compound, case, functional, remark, result
amorphous In-Zn oxide (In:Zn = 1:2), "O atom (bonded to 4 Zn; 3.75 Å from the defect) at an O vacancy holding one H (charge -1; as H on metal; the missing O was bonded to 4 Zn; nearest metals Zn at 1.7 Å, Zn at 1.8 Å, Zn at 2.3 Å, Zn at 3.2 Å and Zn at 3.4 Å)", HSE06 on r2SCAN geometries, "such values missed their lab check; a learned potential made the glass; it may ionize in a larger cell; metals trap two of the electrons, and in HSE06 such forms are almost never as stable as charge +1; includes a lasting rearrangement of the glass", nuclear quadrupole coupling constant C_Q of ¹⁷O 2.77 MHz
amorphous indium-gallium oxide (1:2 In:Ga), "O atom (neighbours Ga at 1.84 Å (which has 5 O), Ga at 1.94 Å (5 O), Ga at 2.16 Å (4 O); 2.45 Å from the defect) at an O vacancy holding two H (charge 0; as two H on metals; the missing O was bonded to 3 Ga; nearest metals Ga at 1.9 Å, Ga at 2.3 Å, Ga at 2.7 Å, Ga at 3.0 Å and Ga at 3.3 Å)", LAK on r2SCAN geometries, such values missed their lab check; a learned potential made the glass; includes a lasting rearrangement of the glass, nuclear quadrupole coupling constant C_Q of ¹⁷O 4.55 MHz; electric field gradient asymmetry parameter 0.44
amorphous indium-zinc oxide (1:3 In:Zn), "O atom (bonded to 1 In and 3 Zn; 3.38 Å from the defect) at an O vacancy (charge 0; the missing O was bonded to 2 In and 1 Zn; nearest metals In at 2.0 Å, In at 2.1 Å, Zn at 2.6 Å, Zn at 2.8 Å and Zn at 3.4 Å)", r2SCAN meta-GGA, such values missed their lab check; a learned potential made the glass; it may ionize in a larger cell, nuclear quadrupole coupling constant C_Q of ¹⁷O 3.10 MHz; electric field gradient asymmetry parameter 0.35
amorphous Ga-Zn oxide (Ga:Zn = 1:5), "O atom (bonded to 4 Zn; 2.90 Å from the defect) at an O vacancy holding two H (charge 0; as two H on metals; the missing O was bonded to 1 Ga and 3 Zn; nearest metals Ga at 1.8 Å, Zn at 2.0 Å, Zn at 2.7 Å, Zn at 2.8 Å and Zn at 3.1 Å)", LAK on r2SCAN geometries, such values missed their lab check; a learned potential made the glass, nuclear quadrupole coupling constant C_Q of ¹⁷O 2.74 MHz
amorphous Ga-Zn oxide (Ga:Zn = 1:2), "O atom (bonded to 1 Ga and 3 Zn; 2.89 Å from the defect) at an O vacancy holding two H (charge +2; as one H on metal and a hydroxyl; the missing O was bonded to 1 Ga and 3 Zn; nearest metals Ga at 1.7 Å, Zn at 2.1 Å, Zn at 2.3 Å, Zn at 2.9 Å and Ga at 3.4 Å)", LAK on r2SCAN geometries, such values missed their lab check; a learned potential made the glass, nuclear quadrupole coupling constant C_Q of ¹⁷O -2.66 MHz
amorphous gallium-zinc oxide (1:1 Ga:Zn), "O atom (bonded to 1 Ga and 2 Zn; 3.14 Å from the defect) at an O vacancy holding two H (charge +2; as one H on metal and a hydroxyl; the missing O was bonded to 1 Ga and 2 Zn; nearest metals Ga at 1.7 Å, Zn at 2.1 Å, Zn at 2.1 Å, Zn at 2.9 Å and Zn at 3.8 Å)", HSE06 on r2SCAN geometries, such values missed their lab check; a learned potential made the glass, nuclear quadrupole coupling constant C_Q of ¹⁷O 3.84 MHz
amorphous indium-gallium oxide (1:5 In:Ga), "O atom (bonded to 1 In and 2 Ga at 1.82 to 2.14 Å), defect-free, melt-quenched sample 8", r2SCAN with semicore states, such values missed their lab check; a learned potential made the glass, nuclear quadrupole coupling constant C_Q of ¹⁷O 5.37 MHz
amorphous In-Ga-Zn oxide (In:Ga:Zn = 1:3:2), "O atom (bonded to 1 In, 1 Ga and 2 Zn; 2.63 Å from the defect) at interstitial H (charge -1; as H on metal; nearest metals Ga at 1.8 Å, In at 2.1 Å, Ga at 2.5 Å, Zn at 2.6 Å and Ga at 2.6 Å)", r2SCAN meta-GGA, such values missed their lab check; a learned potential made the glass; usually not the lowest form at this charge, nuclear quadrupole coupling constant C_Q of ¹⁷O 1.83 MHz; electric field gradient asymmetry parameter 0.85
amorphous In-Ga oxide (In:Ga = 1:1), "O atom (bonded to 1 In and 2 Ga; 2.76 Å from the defect) at interstitial H (charge +1; as a hydroxyl; nearest metals Ga at 2.4 Å, Ga at 2.5 Å, Ga at 2.5 Å, Ga at 2.6 Å and In at 3.2 Å)", HSE06 on r2SCAN geometries, "such values missed their lab check; a learned potential made the glass; the sign means little, as η is near 1", nuclear quadrupole coupling constant C_Q of ¹⁷O 4.74 MHz
amorphous gallium-zinc oxide (2:1 Ga:Zn), "O atom (bonded to 3 Ga at 1.83 to 2.03 Å), defect-free, melt-quenched sample 7", r2SCAN with semicore states, such values missed their lab check; a learned potential made the glass, nuclear quadrupole coupling constant C_Q of ¹⁷O 5.88 MHz
amorphous phase of In-Ga-Zn-O with 3:1:1 cation stoichiometry, "O atom (bonded to 3 In; 3.34 Å from the defect) at an O vacancy (charge +2; the missing O was bonded to 2 In and 1 Ga; nearest metals Ga at 2.1 Å, In at 2.2 Å, In at 2.3 Å, In at 3.1 Å and Zn at 3.4 Å)", r2SCAN meta-GGA, "such values missed their lab check; a learned potential made the glass; the sign means little, as η is near 1", nuclear quadrupole coupling constant C_Q of ¹⁷O 3.77 MHz; electric field gradient asymmetry parameter 0.93
amorphous phase of In-Ga-Zn-O with 3:2:1 cation stoichiometry, "O atom (bonded to 3 In and 1 Ga at 1.98 to 2.31 Å), defect-free, melt-quenched sample 5", r2SCAN with semicore states, such values missed their lab check; a learned potential made the glass, nuclear quadrupole coupling constant C_Q of ¹⁷O 1.88 MHz
amorphous phase of In-Ga-Zn-O with 1:2:1 cation stoichiometry, "O atom (bonded to 2 In, 1 Ga and 1 Zn; 2.50 Å from the defect) at interstitial H (charge +1; as a hydroxyl; nearest metals Ga at 2.4 Å, Ga at 2.8 Å, Ga at 2.8 Å, Zn at 2.8 Å and Ga at 2.9 Å)", LAK on r2SCAN geometries, such values missed their lab check; a learned potential made the glass; includes a lasting rearrangement of the glass, nuclear quadrupole coupling constant C_Q of ¹⁷O 3.54 MHz
amorphous gallium-zinc oxide (5:1 Ga:Zn), "O atom (bonded to 2 Ga and 1 Zn; 3.07 Å from the defect) at an O vacancy (charge 0; the missing O was bonded to 3 Ga; nearest metals Ga at 1.5 Å, Ga at 1.8 Å, Ga at 2.4 Å, Zn at 3.2 Å and Ga at 3.5 Å)", r2SCAN meta-GGA, such values missed their lab check; a learned potential made the glass, nuclear quadrupole coupling constant C_Q of ¹⁷O 5.86 MHz; electric field gradient asymmetry parameter 0.81
amorphous indium-zinc oxide (2:1 In:Zn), "O atom (bonded to 4 In; 2.85 Å from the defect) at an O vacancy (charge 0; the missing O was bonded to 3 In and 1 Zn; nearest metals Zn at 1.8 Å, In at 1.8 Å, In at 2.5 Å, In at 2.7 Å and Zn at 3.8 Å)", LAK on r2SCAN geometries, such values missed their lab check; a learned potential made the glass, nuclear quadrupole coupling constant C_Q of ¹⁷O 2.23 MHz
amorphous indium-zinc oxide (5:1 In:Zn), "O atom (neighbours Zn at 1.90 Å (which has 4 O), In at 2.05 Å (5 O), In at 2.21 Å (4 O), In at 2.38 Å (6 O); 2.36 Å from the defect) at an O vacancy (charge 0; the missing O was bonded to 3 In; nearest metals In at 1.8 Å, In at 1.9 Å, In at 2.4 Å, Zn at 3.0 Å and In at 3.8 Å)", r2SCAN meta-GGA, such values missed their lab check; a learned potential made the glass, nuclear quadrupole coupling constant C_Q of ¹⁷O 1.40 MHz; electric field gradient asymmetry parameter 0.72
amorphous phase of In-Ga-Zn-O with 1:4:1 cation stoichiometry, "O atom (bonded to 1 In and 3 Ga; 2.57 Å from the defect) at interstitial H (charge -1; as a hydroxyl; nearest metals Ga at 2.3 Å, Ga at 2.4 Å, Ga at 2.6 Å, Ga at 2.7 Å and Ga at 2.8 Å)", r2SCAN meta-GGA, "such values missed their lab check; a learned potential made the glass; metals trap two of the electrons, and in HSE06 such forms are almost never as stable as charge +1; includes a lasting rearrangement of the glass", nuclear quadrupole coupling constant C_Q of ¹⁷O -3.64 MHz; electric field gradient asymmetry parameter 0.77
amorphous indium-gallium oxide (2:1 In:Ga), "O atom (bonded to 1 In and 2 Ga; 2.08 Å from the defect) at an O vacancy (charge +2; the missing O was bonded to 2 In and 1 Ga; nearest metals Ga at 1.9 Å, In at 2.5 Å, In at 2.8 Å, In at 3.2 Å and In at 3.6 Å)", r2SCAN meta-GGA, such values missed their lab check; a learned potential made the glass; includes a lasting rearrangement of the glass, nuclear quadrupole coupling constant C_Q of ¹⁷O 5.76 MHz; electric field gradient asymmetry parameter 0.51
amorphous indium-zinc oxide (1:1 In:Zn), "O atom (bonded to 1 In and 3 Zn; 3.33 Å from the defect) at an O vacancy (charge 0; the missing O was bonded to 1 In and 2 Zn; nearest metals Zn at 1.4 Å, Zn at 1.7 Å, In at 1.9 Å, Zn at 3.4 Å and Zn at 3.5 Å)", LAK on r2SCAN geometries, "such values missed their lab check; a learned potential made the glass; the sign means little, as η is near 1", nuclear quadrupole coupling constant C_Q of ¹⁷O 2.56 MHz
am-Ga₂O₃, "O atom (bonded to 3 Ga at 1.82 to 1.89 Å), defect-free, melt-quenched sample 7", LAK on r2SCAN geometries, such values missed their lab check; a learned potential made the glass, nuclear quadrupole coupling constant C_Q of ¹⁷O 5.10 MHz
amorphous phase of In-Ga-Zn-O with 2:3:1 cation stoichiometry, "O atom (bonded to 2 Ga and 1 Zn; 2.88 Å from the defect) at an O vacancy (charge +2; the missing O was bonded to 1 In and 2 Ga; nearest metals In at 1.9 Å, Ga at 2.5 Å, Ga at 2.6 Å, Ga at 3.0 Å and Ga at 3.3 Å)", r2SCAN meta-GGA, such values missed their lab check; a learned potential made the glass, nuclear quadrupole coupling constant C_Q of ¹⁷O 5.03 MHz; electric field gradient asymmetry parameter 0.38
amorphous InGaZnO₄ quenched at 3 K/ps, "O atom (bonded to 2 In and 1 Ga; 3.99 Å from the defect) at an O vacancy with one H 3.7 Å away (charge -1; as H on metal; the missing O was bonded to 1 In, 1 Ga and 2 Zn; the metals nearest to the vacant site are Ga at 1.2 Å, Ga at 1.7 Å, Ga at 2.8 Å, Zn at 3.0 Å and In at 3.3 Å)", HSE06 on r2SCAN geometries, "such values missed their lab check; a learned potential made the glass; it may ionize in a larger cell; metals trap two of the electrons, and in HSE06 such forms are almost never as stable as charge +1", nuclear quadrupole coupling constant C_Q of ¹⁷O 5.03 MHz
amorphous phase of In-Ga-Zn-O with 2:1:1 cation stoichiometry, "O atom (bonded to 3 In and 1 Ga; 3.83 Å from the defect) at an O vacancy with one H 2.9 Å away (charge -1; as H on metal; the missing O was bonded to 2 In, 1 Ga and 1 Zn; the metals nearest to the vacant site are Ga at 1.6 Å, In at 1.9 Å, Zn at 2.3 Å, In at 2.3 Å and Zn at 3.0 Å)", HSE06 on r2SCAN geometries, "such values missed their lab check; a learned potential made the glass; it may ionize in a larger cell; metals trap two of the electrons, and in HSE06 such forms are almost never as stable as charge +1", nuclear quadrupole coupling constant C_Q of ¹⁷O 3.10 MHz
am-In₂O₃, "O atom (bonded to 3 In at 2.05 to 2.12 Å), defect-free, melt-quenched sample 6", LAK on r2SCAN geometries, such values missed their lab check; a learned potential made the glass, nuclear quadrupole coupling constant C_Q of ¹⁷O 3.63 MHz